Calculated properties

formula, symmetry, system, theory, remark, result
reaction Rh(C2H4)2(acac)* → Rh(C2H4)2* + acac* on Rh(211) precovered with 4.5 Si per nm², -, "1.78 nm² cell, acac: acetylacetonate", harmonic transition-state theory on RPBE//rev-vdW-DF2, "may be too fast, as any rise to the separated fragments isn't counted", log10 k_f(200 °C) in s⁻¹ 12.8; log10 k_f(300 °C) in s⁻¹ 13.1; log10 k_f(400 °C) in s⁻¹ 13.1; log10 of the probability of reaction per surface impingement from the gas at 300 °C -8.9
a C dangling bond (backed by three Si) near the interface of SiO2 on the polar faces of 4H-SiC, -, "0.8 Å into the 4H-SiC from interface 2, the C face, (000-1), of 4H-SiC against SiO2, total charge -1, reaction: C-H + H in a bond of the channel → bare C + H2", DFT (r2SCAN), "one path at one site in one model; the bonds that change differ from those named; only one step of a longer route, starting from an intermediate; the same calculation in HSE06 missed its lab check", "energy of the initial state relative to the neutral dangling bond alone, H2 in the gas and an electron at the conduction edge of 4H-SiC -2.61 eV"
InGaZnO4 (IGZO), "P2/m, No. 10", "W replacing Ga, Ga and Zn ordered in rows, charge +1, spin 1, about Cs symmetry, nucleus: Ga with 4 O at 1.88 to 1.90 Å, 3.19 Å from the atom with the most spin", hybrid DFT (HSE06), the isotropic part lacks core polarization, smallest-magnitude principal value of the ⁶⁹Ga hyperfine tensor 115 MHz; middle principal value of A(⁶⁹Ga) by magnitude 115 MHz; ⁶⁹Ga principal hyperfine coupling constant (largest in magnitude) 121 MHz
amorphous In-Zn oxide (In:Zn = 1:1), -, "O atom (neighbours Zn at 2.02 Å (which has 4 O), In at 2.12 Å (5 O), In at 2.16 Å (5 O), Zn at 2.26 Å (4 O); 1.61 Å from the defect) at an O vacancy (charge +2; the missing O was bonded to 2 In and 2 Zn; nearest metals Zn at 2.1 Å, Zn at 2.2 Å, In at 2.3 Å, In at 2.8 Å and In at 3.3 Å), 1 eV broadening, energy scale calibrated to ZnO's measured peak", r2SCAN with half a core hole, not checked against measurements; a learned potential made the glass, height of the only peak in the O K-edge absorption cross-section 1.26 Mb
surface reaction CH3CH2I(ads) → CH2CH2I(ads) + H(ads) on Cp-covered Ir(111) (1.9 Cp nm⁻²), -, slab cell with a surface area of 1.61 nm², r2SCAN+rVV10//rev-vdW-DF2, the same calculation in rev-vdW-DF2 missed its lab check on clean surfaces' barriers; the layer has a lower arrangement that the search missed; the clean surface's cell may differ in width; further bonds break past the saddle, "transition-state energy relative to that on the clean surface, both referenced to the gas phase 0.33 eV"
a single Al adatom on monolayer h-BN under 3% of biaxial tension, -, -, transition-state theory on HSE06//r2SCAN+rVV10 with r2SCAN+rVV10's prefactor, "the same calculation in r2SCAN+rVV10 missed its lab check on barriers; only a scale, as the barrier is under 3 kT", "surface-diffusion hop rate per path, lowest-barrier direction, 25 °C 1.4e+12 s⁻¹; surface-diffusion hop rate per path, lowest-barrier direction, 100 °C 1.8e+12 s⁻¹; surface-diffusion hop rate per path, lowest-barrier direction, 250 °C 2.3e+12 s⁻¹; surface-diffusion hop rate per path, lowest-barrier direction, 400 °C 2.6e+12 s⁻¹"
bare Cu(100), -, "Zr atom (bonded to 4 Cl, and to 5 Cu of the surface) of intact adsorbed ZrCl4, coverage 0.99 per nm²", RPBE ΔSCF on r2SCAN+rVV10 geometries, not checked against measurements; less sure for a transition metal in a compound, Zr 3d5/2 BE shift from Zr with 4 bonded Cl neighbors in ZrCl4 vapor (WF of the adsorbate-free surface added) -4.21 eV
amorphous indium-zinc oxide (2:1 In:Zn), -, "O atom (neighbours Zn at 1.93 Å (which has 4 O), Zn at 2.02 Å (4 O), Zn at 2.06 Å (4 O), In at 2.14 Å (5 O)), defect-free quenched configuration #8, spectral broadening 1 eV, measured ZnO peak used as the energy calibration standard", r2SCAN with half a core hole, such values missed their lab check; a learned potential made the glass, photon energy at which the O K-edge absorption cross section first reaches 0.25 Mb 532.07 eV; centroid energy of the O K-edge absorption spectrum between 528 and 548 eV 538.60 eV; oxygen K-edge absorption peak energy (1st of 3 peaks) 535.2 eV; position of the 2nd of 3 oxygen K-edge absorption peaks 537.0 eV; oxygen K-edge NEXAFS peak position (3rd peak out of 3) 545.1 eV
"antipolar orthorhombic (Pbca) HfO2 doped with 6.25 cat.% La, charge-compensated by oxygen vacancies on 1.56% of the O sites", -, "ε_xx = ε_yy = +3% referred to the polar phase's (111) plane, this phase's own lowest-energy orientation, one SQS realization, Hf30La2O63", r2SCAN+rVV10, not checked against measurements, "short lattice constant of the pseudocubic cell 5.115 Å; intermediate-length cell edge in the pseudocubic setting 5.132 Å; max(a_pc, b_pc, c_pc) 5.306 Å"
CdS (cadmium sulphide), "F-43m, No. 216", "tensile loading in the [100] direction, uniaxial stress state", DFT (r2SCAN), past the first instability in r2SCAN, dilatation at 40% applied strain in tension 9.8 %; dilatation at 42.5% applied strain in tension 10.9 %; dilatation at 45% applied strain in tension 12.0 %; dilatation at 47.5% applied strain in tension 13.1 %; dilatation at 50% applied strain in tension 13.9 %; dilatation at 52.5% applied strain in tension 13.9 %
antipolar Pbca phase of HfO2 with 6.25% cation-site Sc and 3.12% anion-site H substitution, -, "zero pressure, one Hf30Sc2O62H2 SQS", r2SCAN+rVV10, -, cell volume normalized per cation site 32.83 Å3
Fe adatom on bare AlN(10-10), -, "adsorption only, no surface reaction", HSE06+D3(BJ)//r2SCAN+rVV10, the same calculation in r2SCAN+rVV10 missed its lab check, "adatom binding energy E_b, free-atom reference (positive = bound) 2.46 eV"